Computed values

Formula; Method; Remark; Relative energy of substitutional S, referenced to the most stable S state there [eV]; Relative energy of the substitutional S–vacancy pair on Ir sites, referenced to the most stable S state there [eV]; Interstitial or interstitialcy S defect energy, with the most stable S state there as zero [eV]
intergranular sulfur diffusion along the Σ3(112)[1-10] symmetrical tilt boundary in fcc iridium; DFT-r2SCAN; this method missed its lab check; 0.00; 0.62; 0.71